Formula & Symmetry & Theory & Result \\
\hline
monoclinic BaB$_4$O$_6$F$_2$ & Cc, #9 & r2SCAN & bulk modulus 37 GPa \\
orthorhombic Er$_3$Ir$_3$Ga$_8$ & Immm, #71 & r2SCAN & colour CIELAB (L*) 76; colour CIELAB (a*) -1; colour CIELAB (b*) 2; colour CIELAB (C*) 3 \\